Crystal	Symmetry	Case	Method	Remark	Result
TiPdGe	P-6m2, hexagonal	-	DFT-PBEsol	-	DOS near EF (about ±0.4 eV) 0.628 states/eV per atom
Hf3Ge2	P4/mbm, tetragonal	Cd dopant on a Ge site, on 1 of 12 sublattice sites	SOGGA11	-	DOS near EF (about ±0.4 eV) 0.683 states/eV per atom
Ti4FeZn	P4/mmm, tetragonal	-	TM	-	DOS near EF (about ±0.4 eV) 0.810 states/eV per atom
ordered Sr0.5Ca0.5F	R-3m, rhombohedral	O dopant on a F site, doped with 12.5% oxygen	DFT-PBEsol	doubtful: the average over energy may be far from the value at the Fermi level itself, and can even change the other way	DOS near EF (about ±0.4 eV) 0.286 states/eV per atom
Pd3Au2Al	Cmmm, orthorhombic	Zn dopant on a Pd site (13-fold site), doped with 16.7% zinc	optB88-vdW	-	DOS near EF (about ±0.4 eV) 0.297 states/eV per atom
Y2Pt3PdGa4	C222, orthorhombic	Al dopant on a Ga site (site 2 of 3), on 1 of 12 sublattice sites	hybrid DFT (HSE06)	-	DOS near EF (about ±0.4 eV) 0.423 states/eV per atom
HfMoFe4	F-43m, cubic	Ti dopant on a Hf site, on 1 of 4 sublattice sites	DFT-PBEsol	-	DOS near EF (about ±0.4 eV) 1.402 states/eV per atom; near-EF spin polarization -1.27 %; total spin magnetic moment of the cell 14.28 μB; maximum atom-resolved spin moment 1.252 μB
Au2Cu2SnBi	I4mm, tetragonal	Ag dopant on an Au site (next to 1 Au, 4 Bi, 4 Cu and 1 Sn), on 1 of 10 sublattice sites	HSE12s	-	DOS near EF (about ±0.4 eV) 0.298 states/eV per atom